Computed values

According to r2SCAN-D4/SMD//B3LYP-D4, the breaking of the Si-N bond of the SiN_x model cluster Si(NH$_2$)(OH)$_2$-N(SiH$_3$)$_2$ by the H$_3$PO$_4$/H$_3$O⁺ pair in water (associative route in 1 M pre-associated etchant with 3 extra explicit solvent waters) (remark: this method missed its lab check; the change with temperature is unreliable; probably overstates the barrier, as another protonated group would leave first; ωB97M-V's Si-N barriers are far below those from measured etch rates) has a log10 k (Eyring, per bond, k in s⁻¹, 80 °C, 1 M preassociated etchant) of 7.7 and a log10 k (Eyring, per bond, k in s⁻¹, 160 °C, 1 M preassociated etchant) of 8.2.

According to LC-ωPBE-D3(BJ)/SMD//B3LYP-D4, the aqueous cleavage of the Zr-N bond of ZrF3-NHZr(OH)3 (a cluster model of the oxidised surface of a nitride of Zr) by water (3 further explicit waters, in pure water, hydrolysis) (remark: this method missed its lab check; the change with temperature is unreliable; the metal has fewer neighbors than in many solids, so may react far more easily than its film; the metal may hold too few waters; ωB97M-V's barriers on metals are below measured ones; forms with a further bridge, which can be much lower, were left out) has a common logarithm of the transition-state theory (TST) rate per bond per second in pure water at 80 °C of 3.9 and a common logarithm of the transition-state theory (TST) rate per bond per second in pure water at 160 °C of 5.6.

According to r2SCAN-D4/SMD//B3LYP-D4, Si–C bond cleavage by aqueous HF$_2$⁻ in the low-k organosilicate cluster model Si(CH$_3$)(OH)$_2$-CH$_3$ (microsolvated by 3 extra waters, 1 mol/L etchant, associative route) (remark: this method missed its lab check; the change with temperature is unreliable) has a common logarithm of the transition-state theory (TST) rate per bond per second in 1 molar etchant at 80 °C of -9.7.

According to LC-ωPBE-D3(BJ)/SMD//B3LYP-D4, the aqueous reaction Si(OH)$_3$-NH$_2$ + HF$_2$⁻ (Si–N scission, SiN_x cluster model) (microsolvated by 6 extra waters, 1 mol/L etchant, associative route) (remark: this method missed its lab check; the change with temperature is unreliable; ωB97M-V's Si-N barriers are far below those from measured etch rates) has a common logarithm of the transition-state theory (TST) rate per bond per second in 1 molar etchant at 80 °C of 7.8.

At the r2SCAN-D4/SMD//B3LYP-D4 level, the aqueous cleavage of the Si-N bond of SiF3-N(SiH3)2 (a cluster model of silicon nitride) by HF2⁻ (2 further explicit waters, etchant at 1 mol/L, associative path) (remark: this method missed its lab check; the change with temperature is unreliable; ωB97M-V's Si-N barriers are far below those from measured etch rates) shows a common logarithm of the transition-state theory (TST) rate per bond per second in 1 molar etchant at 80 °C of 7.7.

According to r2SCAN-D4/SMD//B3LYP-D4, aqueous Si-O scission with OH⁻ as the etching species (Si(OSiH$_3$)(OH)$_2$-OSiH$_3$ cluster for SiO$_2$) (microsolvated by 4 extra waters, 1 mol/L etchant, associative route) (remark: this method missed its lab check; the change with temperature is unreliable) has a common logarithm of the transition-state theory (TST) rate per bond per second in 1 molar etchant at 80 °C of 2.9.

At the r2SCAN-D4/SMD//B3LYP-D4 level, the aqueous cleavage of the Si-O bond of Si(OH)F2-OH by HF with HCl (3 further explicit waters, etchant at 1 mol/L, its parts already together, associative path) (remark: this method missed its lab check; the change with temperature is unreliable) shows a log10 k (Eyring, per bond, k in s⁻¹, 80 °C, 1 M preassociated etchant) of 5.9.

According to PBE0-D3(BJ)/SMD//B3LYP-D4, hydrolysis of the Si–N bond in the silicon nitride cluster model Si(NH$_2$)$_2$(OH)-NHSiH$_3$ by water in aqueous solution (2 additional explicit water molecules, pure water, associative mechanism) (remark: this method missed its lab check; the change with temperature is unreliable; ωB97M-V's Si-N barriers are far below those from measured etch rates) has a common logarithm of the transition-state theory (TST) rate per bond per second in pure water at 80 °C of 3.2 and a common logarithm of the transition-state theory (TST) rate per bond per second in pure water at 160 °C of 3.3.